DFT results

Calculations on the TiSnS4(001) surface [P2_1/c, no. 14] (9.1 Å film) with N12 (remark: doubtful: it includes the strain energy of another functional's geometry) yield a surface energy of -0.42 J/m². Calculations on the RhZn2Al6(10-10) surface [P-62m, no. 189] (18.4 Å film) with mBEEF (remark: doubtful: it includes the strain energy of another functional's geometry) yield a surface energy of 0.94 J/m².